Simulation summary

According to vdW-DF2, trigonal TiSi₂C₃ in P3m1, #156 (remark: doubtful: it includes the strain energy of another functional's geometry) has a heat of formation of 0.39 eV/atom.
According to GGA-PBE, HfZrC2 in P4/mmm (-0.5% uniaxial strain along [001]) has an avg. transverse strain ε_T of 0.090 %.
According to LAK, TeSe3 in Cmmm has a density of states within about 0.4 eV of the Fermi energy of 0.529 states/eV per atom.
According to SevenNet-l3i5 (machine-learned potential), trigonal Zn₂CdMg₃O₆ in P3m1, #156 has a second-order elastic constant C44 of 32.99 GPa.